DFT results

1. bare Ru(0001), surface Ru atom (bonded to 9 Ru, and to C of the adsorbate; 0.1 Å above the adsorbate-free surface's top heavy atom) beside reacted COS (split into CO (on Ru) and S (on Ru)), coverage 0.99 per nm²: r2SCAN+rVV10 (remark: other products may be lower) min. Ru-Ru bond distance 2.68 Å, largest bonded Ru–Ru distance 2.74 Å, distance from surface Ru to the bonded C atom of the adsorbate 1.88 Å